Calculated properties

| Crystal | System | Method | Remark | min. Hf-F bond distance [Å] | Longest Hf–F bond [Å] | min. Hf-O bond distance [Å] | Longest Hf–O bond [Å] |
|---|---|---|---|---|---|---|---|
| fluorinated (-111) face of monoclinic-phase HfO2 carrying 18.3 fluorine atoms per square nanometer | surface Hf atom (bonded to 4 F and 4 O; 2.2 Å below the adsorbate-free surface's top heavy atom) beside intact adsorbed MoF6, coverage 0.76 per nm² | r2SCAN+rVV10 | the surface is metastable, as it has a lower form; a bond of the surface opens | 1.89 | 2.22 | 2.10 | 2.43 |